Calculated properties

According to r2SCAN+SOC, the (11-20) Nb$_{3}$TiC$_{2}$P$_{2}$ surface [#156] (6.5-Å-thick slab) has a work function of 4.1 eV.
According to hybrid DFT (HSE06), a neutral Nb-on-Ta antisite (next to 8 W) in Ta3NbW8 [P3m1] (36-atom cell, from the pure elements) (remark: doubtful: it includes the strain energy of another functional's geometry) has a formation energy of 0.1 eV.
According to hybrid DFT (HSE06), CuLaCa$_{2}$ [#99] (remark: doubtful: it includes the strain energy of another functional's geometry) has a formation energy of 0.0 eV per atom.
At the hybrid DFT (HSE06) level, HgZnBa$_{4}$O$_{6}$ [#9] shows a theoretical band gap of 3.3 eV.